First-principles data

According to r²SCAN-D4//ωB97X-D3(BJ), gaseous IrMeF2 (name: difluoro(methyl)iridium) (remark: the singlet is spin-contaminated, so the true gap is probably about twice this) has a singlet–triplet electronic energy gap (E_S − E_T) of 0.34 eV.

According to ωB97M-V/SMD//B3LYP-D4, the second transition state in the aqueous cleavage of the Si-Si bond of SiH-Si at a corner of a ten-atom cage cut from silicon and capped with H, as on a (111) face (a cluster model of silicon) by HF2⁻ (3 further explicit waters, etchant at 1 mol/L, associative path; at this point: Si-Si breaks and H transfer) has a Wiberg bond index of the Si–Si bond to the leaving group of 0.08, an IAO partial charge of the central Si of 0.69 e and an IAO-derived partial atomic charge on the Si being displaced of -0.22 e.

At the r²SCAN ΔSCF on HSE06 geometries level, an O atom (bonded to 3 Al at 1.78 to 1.93 Å; 2.3 Å from the defect's centre; 4.6 Å into the amorphous Al2O3 from the interface) at an O vacancy (charge 0; 5.4 Å into the amorphous Al2O3 from the interface) in a stack of Al2O3 (amorphous) on Ga2O3(-201) (β phase) (remark: atoms' shifts narrowly missed their lab check; one small model of the interface; the glass has partly ordered) shows an O 1s BE shift vs. the same atom without the defect of -0.52 eV.

At the r²SCAN-D4//ωB97X-D3(BJ) level, gaseous Nb(NH2)4 (name: tetraamidoniobium) (remark: not checked against measurements) shows a VIE of 6.10 eV and an ionization energy (adiabatic) of 5.46 eV.